Simulation summary

Formula & System & Method & Remark & Result \\
\hline
rock-salt tantalum carbide & zirconium-vacancy pair ($\mathrm{Zr_{Ta}}$–$\mathrm{V_{Ta}}$), lowest-energy state along the hop path & r²SCAN & a rival form or path lies close; not checked against measurements & lowest principal value of the elastic dipole (positive if it expands the crystal) 1.0 eV; middle principal value of the elastic dipole (positive if it expands the crystal) 2.1 eV; highest principal value of the elastic dipole (positive if it expands the crystal) 2.1 eV \\
gallium arsenide (GaAs) & silver at the gallium position, ground-state structure at each charge state q & HSE & - & lowest principal value of the elastic dipole (positive if it expands the crystal) (charge -1, Fermi level at the valence band top) -2.0 eV; middle principal value of the elastic dipole (positive if it expands the crystal) (charge -1, Fermi level at the valence band top) 4.9 eV; highest principal value of the elastic dipole (positive if it expands the crystal) (charge -1, Fermi level at the valence band top) 4.9 eV \\